Simulation summary

- gaseous HfBr(NMe2), name: bromo(dimethylamido)hafnium: B2GP-PLYP-D3(BJ)//ωB97X-D3(BJ) (remark: not checked against measurements) negative-ion vertical detachment energy 0.84 eV
- gaseous HfH(NMe2), name: (dimethylamido)hydridohafnium: r2SCAN-D4//ωB97X-D3(BJ) (remark: not checked against measurements) negative-ion vertical detachment energy 0.37 eV
- gaseous c-C4F8, name: octafluorocyclobutane: B2GP-PLYP-D3(BJ)//ωB97X-D3(BJ) (remark: not checked against measurements) negative-ion vertical detachment energy 1.89 eV
- gaseous CoMe(CO)3, name: tricarbonyl(methyl)cobalt: PBE0-D3(BJ)//ωB97X-D3(BJ) (remark: not checked against measurements) negative-ion vertical detachment energy 2.24 eV
- gaseous Ti(OiPr), name: isopropoxotitanium: B2GP-PLYP-D3(BJ)//ωB97X-D3(BJ) (remark: not checked against measurements) negative-ion vertical detachment energy 0.75 eV
- gaseous RhCl(PF3), name: chloro(trifluorophosphine)rhodium: r2SCAN-D4//ωB97X-D3(BJ) (remark: not checked against measurements) negative-ion vertical detachment energy 3.27 eV
- gaseous OsF4, name: osmium tetrafluoride: B2GP-PLYP-D3(BJ)//ωB97X-D3(BJ) (remark: not checked against measurements) negative-ion vertical detachment energy 4.19 eV
- gaseous TaOI, name: iodooxotantalum: PBE0-D3(BJ)//ωB97X-D3(BJ) (remark: not checked against measurements; probably a little low, as the bonds to iodine come out too short) negative-ion vertical detachment energy 1.85 eV
- gaseous CH2FCH2F, name: 1,2-difluoroethane: CCSD(T)//ωB97X-D3(BJ) (remark: not checked against measurements; the ion is at best metastable) VDE of the anionic complex of weakly interacting fragments 4.19 eV
- gaseous RhBr3, name: rhodium tribromide: r2SCAN-D4//ωB97X-D3(BJ) (remark: not checked against measurements; a ground state's spin is unsure; not a one-electron transition, so may not be a spectrum's first strong band) negative-ion vertical detachment energy 4.00 eV
- gaseous Co(SiCl3)(CO)2, name: dicarbonyl(trichlorosilyl)cobalt: PBE0-D3(BJ)//ωB97X-D3(BJ) (remark: not checked against measurements) negative-ion vertical detachment energy 3.35 eV
- gaseous RhOI2, name: diiodooxorhodium: CCSD(T)//ωB97X-D3(BJ) (remark: not checked against measurements; spin-contaminated; probably a little low, as the bonds to iodine come out too short) negative-ion vertical detachment energy 3.81 eV